(110)-oriented chalcopyrite lithium indium telluride surface [#122], t_film = 9.2 Å | GGA-PBE | ionization potential (IP): 5.60 eV
sinoite (disilicon dinitride oxide) | LDA (remark: doubtful: it includes the strain energy of another functional's geometry) | enthalpy of formation: -2.07 eV atom⁻¹; vs experimental value: formation enthalpy -887.5 kJ/mol (sinoite, 298.15 K)
wurtzite aluminum nitride [#186], Sn_Al center, 1 of 24 replaced | PBE+D3(BJ) | total magnetization of the cell: 0.926 μB | max. atomic spin moment m_s: 0.143 μB
diamond cubic Si [Fd-3m], (001) surface, 13.7 Å film, hydrogen-capped | optB88-vdW | electron affinity: 3.85 eV
Hf2S3Se [Cm], sheet, 1 layer | r²SCAN+D3(BJ)+SOC | electron affinity: 5.06 eV
Sr2LaIn [Fm-3m] | PET-MAD-S 1.6 (machine-learned potential) | mean atomic volume: 36.2 Å³ per atom
(11-20)-oriented trigonal GaBN₂ surface [#156], t_film = 7.2 Å | HSE06@PBE | calculated min. direct gap: 3.294 eV
PtPdSe2S2 [P-1], neutral Pd-on-Pt antisite (site 2 of 2), 24-atom cell | SCAN | calculated largest eigenvalue gap in the neighborhood of the Fermi level: 0.422 eV | calculated E_LUMO − E_HOMO: 0.422 eV
Sc2InAlO6 [R3], Ti substituting for Sc (site 1 of 2), 1 in 8 | TPSS | calculated largest eigenvalue gap in the neighborhood of the Fermi level: 3.694 eV | calculated E_LUMO − E_HOMO: 0.143 eV
Li3Pb [Fm-3m], neutral Li vacancy (next to 8 Li), 32-atom cell | GGA-PBEsol | density of electronic states g(E) within roughly 0.4 eV on either side of the Fermi level: 0.347 states/eV per atom
(100)-oriented orthorhombic WTiO₄ surface [#44], t_film = 6.0 Å | GGA-PBEsol | ionization potential (IP): 4.04 eV
spinel CdAl2O4 [Fd-3m], neutral H interstitial, 28-atom cell, from the pure elements | PBEsol+D3(BJ) (remark: doubtful: it includes the strain energy of another functional's geometry) | E_form: 2.11 eV